Computed values

TiSc2GeN (space group P4/mmm); BEEF-vdW; D(E) averaged from about 0.2 eV below to about 0.2 eV above EF 0.883 states/eV per atom
Ni2Si (space group P-62m); DFT (LDA); D(E) averaged from about 0.2 eV below to about 0.2 eV above EF 0.390 states/eV per atom
Rh3Ca2As (space group R-3m), (0001) plane strained biaxially by -1%; mBEEF; D(E) averaged from about 0.2 eV below to about 0.2 eV above EF 0.467 states/eV per atom; strain energy 2.820 meV atom⁻¹; average in-plane normal stress (+ tensile, − compressive) -2.345 GPa
TiRu3 (space group P63/mmc), on the lattice of MoRu3; hybrid DFT (HSE06) (remark: doubtful); D(E) averaged from about 0.2 eV below to about 0.2 eV above EF 0.959 states/eV per atom
D022 Al3Zr; DFT (LDA); D(E) averaged from about 0.2 eV below to about 0.2 eV above EF 0.351 states/eV per atom; average Fermi velocity 5.830 10⁵ m/s
AlLiCa (space group P-62m), lattice fixed to that of CaMgAl; DFT (PBEsol) (remark: doubtful); D(E) averaged from about 0.2 eV below to about 0.2 eV above EF 1.001 states/eV per atom
CoTiCrSi (space group F-43m); DFT (PBEsol); D(E) averaged from about 0.2 eV below to about 0.2 eV above EF 1.067 states/eV per atom; average Fermi velocity 1.378 10⁵ m/s; spin polarisation of the electronic states near the Fermi level -88.88 %; Hill-averaged shear modulus GH 94.05 GPa; E_VRH 246.9 GPa; c11 327.2 GPa
Sn3AuBa (space group I4mm); hybrid DFT (HSE06); D(E) averaged from about 0.2 eV below to about 0.2 eV above EF 0.205 states/eV per atom
ScNb2Si (space group P4/mmm), on the lattice of ScNb2Al; LAK; D(E) averaged from about 0.2 eV below to about 0.2 eV above EF 0.764 states/eV per atom
YB2 (space group I4/mmm); DFT (r2SCAN); D(E) averaged from about 0.2 eV below to about 0.2 eV above EF 0.546 states/eV per atom; average Fermi velocity 5.364 10⁵ m/s
MgAu2Al (space group Cm); HISS+SOC; D(E) averaged from about 0.2 eV below to about 0.2 eV above EF 0.187 states/eV per atom; average Fermi velocity 12.06 10⁵ m/s
Al4Fe5Si (space group P4/mmm), (110) plane strained biaxially by -3%; hybrid DFT (HSE06) (remark: doubtful: the cell isn't fully relaxed); D(E) averaged from about 0.2 eV below to about 0.2 eV above EF 0.167 states/eV per atom; spin polarisation of the electronic states near the Fermi level -8.07 %; maximum local spin moment 2.635 Bohr magnetons; strain energy 65.08 meV atom⁻¹; average in-plane normal stress (+ tensile, − compressive) -9.749 GPa
InNaSi (space group P4/nmm); MS2; D(E) averaged from about 0.2 eV below to about 0.2 eV above EF 0.149 states/eV per atom
CuMoZr2 (space group P4/mmm), lattice fixed to that of Zr2MoAu; hybrid DFT (HSE06); D(E) averaged from about 0.2 eV below to about 0.2 eV above EF 0.740 states/eV per atom; average Fermi velocity 4.335 10⁵ m/s
Ag2InAu (space group P4mm); DFT (r2SCAN); D(E) averaged from about 0.2 eV below to about 0.2 eV above EF 0.322 states/eV per atom
InV3 (space group Pm-3n); revTPSS; D(E) averaged from about 0.2 eV below to about 0.2 eV above EF 1.911 states/eV per atom
Cu5Sr (space group F-43m), lattice fixed to that of SrAu5; DFT (PBEsol); D(E) averaged from about 0.2 eV below to about 0.2 eV above EF 0.492 states/eV per atom
Ti2CSi (space group Pmn21); DFT (PBEsol); D(E) averaged from about 0.2 eV below to about 0.2 eV above EF 0.358 states/eV per atom; Hill-averaged shear modulus GH 104.5 GPa; E_VRH 259.6 GPa; Voigt-Reuss-Hill Poisson ratio ν_VRH 0.242; polycrystalline longitudinal sound velocity 8.074 km s⁻¹; aggregate shear-wave velocity VS 4.712 km s⁻¹
TaNbAsN (space group Pmm2); SCAN; D(E) averaged from about 0.2 eV below to about 0.2 eV above EF 0.107 states/eV per atom
Zr2N2Te (space group P63/mmc), P = 15 GPa; DFT (r2SCAN); D(E) averaged from about 0.2 eV below to about 0.2 eV above EF 0.063 states/eV per atom
Cu4RuNb (space group F-43m); rSCAN; D(E) averaged from about 0.2 eV below to about 0.2 eV above EF 0.567 states/eV per atom
CaSr (space group R-3m), lattice fixed to that of BaCa; DFT (PBEsol); D(E) averaged from about 0.2 eV below to about 0.2 eV above EF 1.341 states/eV per atom; average Fermi velocity 3.002 10⁵ m/s; direction-averaged Drude plasma frequency 2.895 eV; basal-plane Drude plasma energy ħω_p 2.771 eV; unscreened plasma frequency along c 3.128 eV; directionally averaged resistivity–mean free path product 18.33 10⁻¹⁶ Ω m²
LuTi2Ga4 (space group I4/mmm), +2.4% uniaxial strain along [001]; DFT (PBEsol); D(E) averaged from about 0.2 eV below to about 0.2 eV above EF 0.817 states/eV per atom; strain energy 4.309 meV atom⁻¹; uniaxial stress (+ tensile, − compressive) 3.350 GPa
Mo2VTa2 (space group R-3m); BLYP; D(E) averaged from about 0.2 eV below to about 0.2 eV above EF 0.858 states/eV per atom
ZnAgHf (space group P4/nmm); DFT (r2SCAN); D(E) averaged from about 0.2 eV below to about 0.2 eV above EF 0.468 states/eV per atom; direction-averaged Drude plasma frequency 4.598 eV; basal-plane Drude plasma energy ħω_p 4.650 eV; unscreened plasma frequency along c 4.493 eV; directionally averaged resistivity–mean free path product 13.68 10⁻¹⁶ Ω m²; ab-plane ρ × λ 13.11 10⁻¹⁶ Ω m²
ScNbRu4 (space group F-43m), on the lattice of ScNbCo4; r²SCAN+rVV10; D(E) averaged from about 0.2 eV below to about 0.2 eV above EF 0.907 states/eV per atom
Ga2SrH2 (space group P-3m1); HSEsol; D(E) averaged from about 0.2 eV below to about 0.2 eV above EF 0.027 states/eV per atom
AgLuMg2 (space group F-43m), lattice fixed to that of Mg2LaAg; DFT (PBEsol); D(E) averaged from about 0.2 eV below to about 0.2 eV above EF 0.689 states/eV per atom; average Fermi velocity 5.272 10⁵ m/s
Zn3PdNi2 (space group P4/mmm); optPBE-vdW; D(E) averaged from about 0.2 eV below to about 0.2 eV above EF 0.449 states/eV per atom
Ni2W (space group Cmcm); DFT (PBEsol); D(E) averaged from about 0.2 eV below to about 0.2 eV above EF 0.464 states/eV per atom; Hill-averaged shear modulus GH 107.2 GPa; E_VRH 285.4 GPa; Voigt-Reuss-Hill Poisson ratio ν_VRH 0.331; polycrystalline longitudinal sound velocity 5.524 km s⁻¹; aggregate shear-wave velocity VS 2.776 km s⁻¹
PdCu2Ir2 (space group R-3m); hybrid DFT (HSE06); D(E) averaged from about 0.2 eV below to about 0.2 eV above EF 0.565 states/eV per atom
Hg4Se3Te (space group R-3m); DFT (LDA) (remark: doubtful); D(E) averaged from about 0.2 eV below to about 0.2 eV above EF 0.476 states/eV per atom